DFT results

At the HSE06 level, a (010)-oriented surface of europium(II) borohydride (Eu(BH4)2) (Pbcn) (top layer 2 H, then Eu, from the bulk band edges) shows an E_vac − E_CBM of 1.5 eV. According to r2SCAN, the (100) surface of SmBS3 (Pna21) (ending in half a plane of S over Sm, B, S, S, S, S, B, Sm and 2 S, from the bulk band edges) (remark: 4f levels left out) has an E_vac − E_CBM of 3.5 eV. At the HSE06 level, the (110) surface of CuInSeS (I212121) (ending in Se over CuIn, from the bulk band edges) shows an E_vac − E_CBM of 4.7 eV. At the r2SCAN level, a (010)-oriented surface of chlorate of potash (KClO3) (Pnma) (top layer O, then KClO, from the bulk band edges) shows an E_vac − E_CBM of 1.2 eV. According to HSE06, the ZnCoCr4O8(100) surface (F-43m) (top layer half a layer of Co, then Cr2O2, from the bulk band edges) has an E_vac − E_CBM of 1.6 eV. According to r2SCAN, the (001) surface of CdAsP (I212121) (ending in 2 As over P, from the bulk band edges) has an E_vac − E_CBM of 4.5 eV. According to r2SCAN, the (001) surface of CsNb(PO4)2 (C2/m) (ending in half a plane of Cs over O, from the bulk band edges) has an E_vac − E_CBM of 2.6 eV. At the r2SCAN level, the brannerite-type copper metavanadate(110) surface (C2/m) (top layer O, then O and V, from the bulk band edges) shows an E_vac − E_CBM of 6.0 eV. According to r2SCAN+U, the TiWO4(100) surface (P2/m) (top layer 2 O, then O and TiW2, from the bulk band edges) has an E_vac − E_CBM of 4.9 eV. At the r2SCAN+rVV10 level, the (110) surface of K4ZnBi2 (C2221) (ending in half a plane of K over K, from the bulk band edges) shows an E_vac − E_CBM of 1.7 eV. At the r2SCAN level, the BaAg2TiS4(001) surface (I222) (top layer Ag, then 2 S, from the bulk band edges) shows an E_vac − E_CBM of 4.3 eV. According to HSE06, the (001) surface of Sr-åkermanite (Sr2MgSi2O7) (P-421m) (ending in 2 Sr over 2 O, from the bulk band edges) has an E_vac − E_CBM of -2.1 eV. According to HSE06, a (110)-oriented surface of rubidium fluorosilicate (Rb2SiF6) (Fm-3m) (top layer 2 F, then Rb2SiF2, from the bulk band edges) has an E_vac − E_CBM of 0.5 eV. At the HSE06 level, the Zn4OS3(110) surface (P-43m) (top layer Zn, then 2 S, from the bulk band edges) shows an E_vac − E_CBM of 4.8 eV. At the r2SCAN level, the Sr3BCNCl2(100) surface (Pnma) (top layer Cl, then Cl, from the bulk band edges) shows an E_vac − E_CBM of 2.4 eV. At the r2SCAN level, the (021) surface of Ag2Zr(SeO3)2F2 (Cmce) (ending in half a plane of Ag2Se4 over O, from the bulk band edges) shows an E_vac − E_CBM of 3.3 eV. At the r2SCAN level, the (001) surface of Ba2InIrO6 (C2/m) (ending in half a plane of In over O, from the bulk band edges) shows an E_vac − E_CBM of 4.4 eV. At the HSE06 level, the Ge3O4(010) surface (Pbam) (top layer Ge, then O and O, from the bulk band edges) shows an E_vac − E_CBM of 3.2 eV. At the r2SCAN level, the (100) surface of karrooite (MgTi2O5) (Cmcm) (ending in MgTi2O5 over MgTi2O5, from the bulk band edges) shows an E_vac − E_CBM of 3.7 eV. According to HSE06, the (10-1) surface of C22H18CuN10O14S4 (P-1) (ending in 2 H (out of OH2) over S, C, O (out of OH2) and C, from the bulk band edges) has an E_vac − E_CBM of 3.5 eV. At the r2SCAN+rVV10 level, the AgHg2AlSe4(001) surface (I-42m) (top layer half a layer of Hg, then 2 Se, from the bulk band edges) shows an E_vac − E_CBM of 5.1 eV. According to HSE06, the AgGaTeS(221) surface (Cc) (top layer AgGa2Te2S, then S, from the bulk band edges) has an E_vac − E_CBM of 4.2 eV. At the HSE06 level, a (001)-oriented surface of cadmium pyrophosphate (Cd2P2O7) (P-1) (top layer 2 O, then CdO, from the bulk band edges) shows an E_vac − E_CBM of 4.2 eV. According to HSE06, the ordered In0.5Al0.5Cl2(100) surface (Pnma) (top layer Cl, then AlCl2 and In, from the bulk band edges) has an E_vac − E_CBM of 2.8 eV.